Relaxed structures from a DFT study of the recoil ejection of HF from the surface of α-cristobalite SiO2(101) with 4.9 F per nm², then modified (added HF: 4.9 per nm²)

They can include metastable forms, forms that only their symmetry keeps from distorting, and reference structures, such as a clean host or a free molecule. Many lattices were held, and may come from another functional. Learned potentials proposed many of the starting structures, and made any amorphous part.

A slab (16 F, 16 H, 56 O and 32 Si atoms), relaxed in r2SCAN with the first 40 atoms held:
120
Lattice="12.8567 0 0 -2.0524 12.6918 0 0 0 23.7" pbc="T T F"
H 7.08 2.814 2
H 3.353 5.987 2
H -0.375 9.16 2
H 8.755 12.333 2
H 1.73 0.184 2.474
H 10.859 3.357 2.474
H 7.132 6.53 2.474
H 3.405 9.703 2.474
O 5.86 1.102 3.332
O 2.133 4.275 3.332
O 11.262 7.448 3.332
O 7.535 10.621 3.332
Si 6.589 2.542 3.355
Si 2.862 5.715 3.355
Si -0.866 8.888 3.355
Si 8.264 12.061 3.355
Si 2.254 0.295 3.843
O 9.267 0.518 3.773
Si 11.383 3.467 3.843
O 5.539 3.691 3.773
Si 7.656 6.64 3.843
O 1.812 6.864 3.773
Si 3.929 9.813 3.843
O 10.941 10.037 3.773
O 0 2.816 3.898
O 9.129 5.989 3.898
O 5.402 9.162 3.898
O 1.675 12.335 3.898
Si 5.232 0.017 4.345
O 2.383 1.84 4.29
Si 1.505 3.19 4.345
O 11.512 5.013 4.29
Si 10.634 6.363 4.345
O 7.785 8.186 4.29
Si 6.907 9.536 4.345
O 4.058 11.358 4.29
O 7.806 2.577 4.414
O 4.078 5.75 4.414
O 0.351 8.923 4.414
O 9.481 12.096 4.414
Si 9.1 1.72 4.857
O 10.406 2.675 4.865
Si 5.373 4.896 4.852
O 6.679 5.849 4.863
Si 1.645 8.067 4.856
O 2.951 9.021 4.863
Si 10.771 11.236 4.854
O -0.78 12.194 4.866
O 5.317 0.588 5.854
O 1.588 3.759 5.859
O 10.724 6.911 5.862
O 6.992 10.105 5.852
O 8.903 1.191 6.375
O 5.161 4.381 6.37
O 1.435 7.539 6.37
O 10.53 10.688 6.357
F 3.063 2.166 7.297
Si 1.803 3.132 7.324
F -0.713 5.248 7.307
Si 10.944 6.291 7.332
F 8.419 8.489 7.329
Si 7.208 9.517 7.335
F 4.664 11.748 7.409
Si 3.381 12.682 7.35
O 7.43 4.068 7.644
O 3.714 7.25 7.636
O -0.058 10.31 7.61
O 11.143 0.873 7.72
O 0.535 2.239 7.735
O 2.078 11.804 7.654
Si 9.604 1.366 7.82
Si 5.907 4.585 7.791
O 9.628 5.501 7.793
Si 2.175 7.715 7.799
O 5.892 8.727 7.792
Si -1.58 10.809 7.786
O 9.643 2.901 8.31
O 5.962 6.126 8.263
O 11.347 7.476 8.319
O 2.181 9.237 8.326
O 7.595 10.73 8.298
O -1.538 12.343 8.291
Si 12.581 1.034 8.402
O 5.635 1.215 8.357
O 2.105 4.271 8.395
Si 8.82 4.273 8.426
Si 5.107 7.476 8.413
Si 1.329 10.595 8.392
O 8.85 0.457 8.93
O 5.146 3.721 8.921
O 1.454 6.772 8.899
O 10.545 9.9 8.91
Si 5.196 2.229 9.503
Si 1.779 5.343 9.549
Si 10.94 8.461 9.517
Si 7.198 11.698 9.514
F 12.411 1.387 9.947
F 8.5 4.589 9.942
F 4.79 7.789 9.928
F 0.957 10.992 9.871
F 3.763 1.895 10.101
F 3.549 11.705 10.077
H 4.473 11.483 10.24
F 3.084 5.421 10.443
O 9.68 7.895 10.389
F 7.377 8.774 10.442
O 5.971 11.113 10.409
F 8.484 11.857 10.425
O 0.554 4.866 10.498
H -0.833 5.313 10.523
F 11.072 5.579 10.475
H 8.294 8.432 10.465
F -0.658 8.603 10.46
F 6.218 2.161 10.696
H 9.823 6.983 10.708
H 6.124 10.205 10.725
H 0.774 4.033 11.034
H 0.739 1.976 11.343
H 2.208 2.445 11.456
O 1.299 2.69 11.683
